Computed values

GGA-PBE predicts that a (010)-oriented Zn₂HgCdS₄ surface in Cm (5.9 Å thick) has an IP of 5.84 eV.
GGA-PBEsol predicts that a (112̄0)-oriented GaHgScO₄ surface in R3m (6.7 Å thick) has an IP of 6.35 eV.
HSE06@PBE gives a (010)-oriented Ga₃AlAs₄ surface in Cm (6.0 Å thick) an IP of 5.73 eV.
GGA-PBE predicts that the (001) surface of monoclinic GaAlO3 in C2/m (5.6 Å film) has an IP of 6.82 eV.
LDA gives a sheet of SnZnTe2 in R3m (2 layers) (remark: doubtful) an IP of 4.43 eV.
HSE06@PBE gives a (001)-oriented rock-salt YN surface in Fm3̄m (9.8 Å thick) an IP of 3.91 eV.
GGA-PBEsol gives the (110) surface of GeSiO4 in I41md (8.6 Å film) an IP of 8.43 eV.
HSE06@PBE predicts that a (001) slab of open-framework Si (Si24) (12.8 Å thick hydrogen-passivated film) has an IP of 4.76 eV.
HSE06@PBE predicts that a (001)-oriented Pb₂SeTe surface in P1̄ (14.5 Å thick) has an IP of 4.37 eV.
PBE0 gives a (001)-oriented rock-salt ScN surface in Fm3̄m (6.8 Å thick) an IP of 4.40 eV.
WC predicts that a (101̄0)-oriented 2H-ZnS surface (10.0 Å thick) has an IP of 6.09 eV. Experimentally, ZnS (phase not stated) has an ionisation energy of 7.5 eV.
GGA-PBE gives the (100) surface of LaLuO3 in Pnma (11.8 Å film) an IP of 5.18 eV.